According to rev-vdW-DF2, adsorbed Sc(C2H5)Br2 on Al/Sc-terminated Al3Sc(111) (remark: this method missed its lab check) has a formation energy (against Sc(s), HBr(g), CH4(g) and H2(g)) of -4.23 eV.
According to r²SCAN, the C–Na complex (C_Si–Na_i) in quartz (O2Si) [P3221] (charge +1, C1 symmetry, local vibrational mode: the 2nd highest of 5, in a phonon gap) (remark: its lab check passed, but had no case like this) has an isotope shift of the harmonic wavenumber (¹³C in place of ¹²C at the defect's C) of -14.7 cm-1.
According to optB88-vdW//rev-vdW-DF2, atomic P adsorbed on Mo/N-terminated β-Mo2N(001) (remark: the same calculation in rev-vdW-DF2 missed its lab check) has a formation energy (against PH3(g) and H2(g)) of -2.43 eV.
At the B2GP-PLYP-D3(BJ)//ωB97X-D3(BJ) level, the gas-phase dissociative ionization e⁻ + Si(NMe2)2 → Si(NMe2)⁺ + NMe2 + 2 e⁻ (remark: not checked against measurements) shows a thermochemical threshold energy at 0 K of 9.87 eV.
According to RPBE, O interstitial segregant at the (103)[010] symmetrical tilt grain boundary in C11b-type WSi2 (1 solute atom per 1.00 nm²) (remark: not checked against measurements) has a Rice-Wang change in the work of separation per solute atom (negative if embrittling) (solute left where the cleavage finds it) of -3.33 eV.
According to r2SCAN-D4//ωB97X-D3(BJ), the gas-phase electron-impact dissociative ionization e + HfCl2(OH)2 → HfCl2(OH)⁺ + OH + 2e (remark: not checked against measurements) has a thermochemical threshold energy at 0 K of 12.98 eV.
At the r2SCAN ΔSCF on HSE06 geometries level, an O atom (bonded to 1 P at 1.63 Å and 1 Si at 1.64 Å with an angle of 151°; bonded to the added P; at the Si0.75Ge0.25/SiO2 interface at the channel's lower face) at a Si dangling bond (backed by two Ge and one O) with P in place of the Si (charge 0; 0.3 Å into the Si0.75Ge0.25 from the Si0.75Ge0.25/SiO2 interface at the channel's lower face) in a stack of HfO2/SiO2 on Si0.75Ge0.25(001) strained to Si (remark: atoms' shifts narrowly missed their lab check; one small model of the interface; the alloy is an ordered stand-in) shows a core-level O 1s binding-energy shift (relative to the same atom without the defect) of 0.17 eV.
According to rev-vdW-DF2, an adlayer of TiCp on Si-terminated TiSi(210) (axes b < c < a) (surface cell area 0.97 nm²) (remark: not checked against measurements; the program warned about an electronic state) has a mean formation energy per adsorbate (3.1 per nm², against Ti(s), CH4(g) and H2(g)) of 4.19 eV.
At the r2SCAN+rVV10 level, the etch step *RuO3 + *Cl → RuO3Cl(g) (the Ru is an adatom, and takes Cl from the terrace) on Ru(0001) with 1.0 Cl per nm² on its terrace (1.01 nm² cell) (remark: not checked against measurements; a structure isn't fully relaxed; the open-shell product is less sure) shows a desorption energy of the gaseous product of 6.24 eV.
According to a collision-limit estimate on r2SCAN-D4//PBE0-D3(BJ), the gas-phase reaction TaF5(NHMe2) → TaF5 + HNMe2 (remark: not checked against measurements) has a log10 of an upper bound on the high-pressure rate constant in s⁻¹ (200 °C) of 3.0, a log10 of an upper bound on the high-pressure rate constant in s⁻¹ (300 °C) of 5.7 and a log10 of an upper bound on the high-pressure rate constant in s⁻¹ (400 °C) of 7.5.
According to rev-vdW-DF2, CH3C(CH)O adsorbed on the Mo(110) surface has a shortest bond from adsorbate C to surface Mo of 2.15 Å, a shortest bond from adsorbate O to surface Mo of 2.06 Å, a longest C-H bond length within the adsorbate of 1.11 Å, a longest C-C bond length within the adsorbate of 1.50 Å and a C-O bond length within the adsorbate of 1.41 Å.
At the rev-vdW-DF2 level, the reaction between surface-bound SiCH3 and H that leaves CH4 and Si adsorbed on a δ-Ni2Si(100) surface terminated by nickel (Miller indices for b < a < c) (remark: not checked against measurements; the surface itself rearranges) shows a reaction energy (each species adsorbed separately) of 0.12 eV.